First-principles data

r²SCAN+rVV10 run on tetragonal RbPtGa4Ge2 (space group P4/mmm, No. 123) finished: bulk modulus B0 = 71 GPa
r²SCAN+rVV10 run on orthorhombic Mg2HgTe3 (space group Cmc2_1, No. 36) finished: bulk modulus B0 = 40 GPa
DFT-r2SCAN run on cubic Zr3Al2O (space group P4_132, No. 213) finished: bulk modulus B0 = 144 GPa
DFT-r2SCAN run on trigonal Pt2AuSn2Te2 (space group P-3m1, No. 164) finished: bulk modulus B0 = 52 GPa
DFT-r2SCAN run on rhombohedral PbLu6Bi9Te24 (space group R3m, No. 160) finished: bulk modulus B0 = 20 GPa
r²SCAN+rVV10 run on monoclinic Eu3IrC4 (space group C2/m, No. 12) finished: bulk modulus B0 = 77 GPa
DFT-r2SCAN run on hexagonal Sc2Zr2Mn3Ni3Ru2 (space group P-6m2, No. 187) finished: bulk modulus B0 = 133 GPa
DFT-r2SCAN run on orthorhombic Pa2CuAu3 (space group Fmmm, No. 69) finished: bulk modulus B0 = 134 GPa
r²SCAN+rVV10 run on rhombohedral SrBiMgSbO6 (space group R3, No. 146) finished: bulk modulus B0 = 122 GPa
r²SCAN+rVV10 run on orthorhombic ZnBeSe2 (space group Pmn2_1, No. 31) finished: bulk modulus B0 = 73 GPa
DFT-r2SCAN run on tetragonal Mn2Fe3Zn (space group P4/mmm, No. 123) finished: bulk modulus B0 = 114 GPa
DFT-r2SCAN run on triclinic Cs2Mg5(BF4)12 (space group P-1, No. 2) finished: bulk modulus B0 = 5 GPa
r²SCAN+U run on Mg4VO5 (space group I4/m) finished: bulk modulus B0 = 171 GPa
DFT-r2SCAN run on ZnGa2GeN4 (space group I-4) finished: bulk modulus B0 = 193 GPa
DFT-r2SCAN run on tetragonal Sc2NiSb2 (space group P-4m2, No. 115) finished: bulk modulus B0 = 88 GPa
DFT-r2SCAN run on triclinic Ga4Nb3O14 (space group P-1, No. 2) finished: bulk modulus B0 = 159 GPa